Simulation summary

Crystal & Method & Electron band mass [m_e] \\
\hline
hexagonal dipotassium hexafluoromanganate & r2SCAN+U & 9.20 \\